Computed values

| Compound | Space group | System | Functional | Result |
|---|---|---|---|---|
| trigonal Mo2Ti2S7Te | P3m1 | neutral molybdenum-on-titanium antisite defect (6-fold site), 36-atom simulation cell | PBEsol+DMFT | largest lasting moment of a d shell in the paramagnet 0.306 μB; largest instantaneous moment of a d shell 1.766 μB |
| Cs2NaGaF6 | R-3m | Sr substituting for Cs (19-fold site), 1 in 8 | DFT-r2SCAN | calculated widest gap near the Fermi level 3.806 eV; calculated gap between filled and empty levels 1.270 eV |
| NaGaTe2 | C2/m | - | DFT-r2SCAN | density of states within about 0.4 eV of the Fermi level 0.312 states/eV per atom |
| chalcopyrite ZnGeSb2 | - | neutral antimony vacancy, 32-atom simulation cell | DFT-HSE06 | calculated widest gap near the Fermi level 0.401 eV; calculated gap between filled and empty levels 0.000 eV |